rev-vdW-DF2 run on bond-breaking step RuF5* → RuF4* + F* on aluminum-precovered ruthenium (0001), 13.8 Al nm⁻², supercell area of 1.02 nm² (remark: this method missed its lab check on clean surfaces' barriers; an adsorbed state may be short-lived; it may split as it lands; further bonds break past the saddle) finished: activation energy from the adsorbed reactant = 0.04 eV